Calculations on an ordered monolayer of the sulfonic acid C18H38O3S (R-SO3H → RSO3* + ½ H2, R = octadecyl) on bare Cu(111) (5.21 molecules per nm², 2 per cell) with BEEF-vdW on rev-vdW-DF2 geometries (remark: this kind of calculation missed its lab check; such changes were mostly too negative) yield a work-function modification Δϕ due to the coating of -0.37 eV.